Calculations on an I atom (bonded to Hf; accepting 2 H bonds from O; one of 4 alike) of intact adsorbed HfI4 on hydroxylated α-Al2O3(0001) (15.3 bridging OH/nm²) (θ = 0.73 nm⁻²) with r2SCAN on r2SCAN+rVV10 geometries yield a ground-state Bader charge of I of -0.58 e, a final-state Bader charge of I, including the core-hole charge of 0.07 e, a Bader electron gain ΔN of the adsorbate in response to core ionization (overestimates the transferred charge) of 0.17 and a highest minus lowest initial-state I 3d5/2 core-level shift (CLS) among like atoms of 0.16 eV. Calculations on an I atom (bonded to C, and to Hf of the surface) of intact adsorbed EtI on amorphous HfO2 with 6.7 OH groups/nm² (θ = 0.84 nm⁻²) with r2SCAN on r2SCAN+rVV10 geometries (remark: one small patch, and a learned potential made the glass) yield a ground-state Bader charge of I of -0.06 e, a final-state Bader charge of I, including the core-hole charge of 0.42 e and a Bader electron gain ΔN of the adsorbate in response to core ionization (overestimates the transferred charge) of 0.12. With r2SCAN on r2SCAN+rVV10 geometries, we obtain for an I atom (bonded to Hf, and to 3 Ir of the surface) of intact adsorbed HfI4 on bare Ir(111) surface (θ = 0.98 nm⁻²) (remark: partly dissociated, with a bond stretched by over 18%; at best metastable, as a reacted form is lower) a ground-state Bader charge of I of -0.09 e, a final-state Bader charge of I, including the core-hole charge of 0.09 e and a Bader electron gain ΔN of the adsorbate in response to core ionization (overestimates the transferred charge) of 0.88. Calculations on an I atom (in ISi; bonded to Si) of reacted SiI4 (split into ISi (on O and Ru) and 3 × I (on Ru)) on Ru(0001) slab with an ordered (2×2) overlayer of O adatoms in threefold hcp positions (¼ monolayer) (θ = 0.99 nm⁻²) with r2SCAN on r2SCAN+rVV10 geometries (remark: other products may be lower) yield a ground-state Bader charge of I of -0.51 e, a final-state Bader charge of I, including the core-hole charge of 0.03 e and a Bader electron gain ΔN of the adsorbate in response to core ionization (overestimates the transferred charge) of 0.89.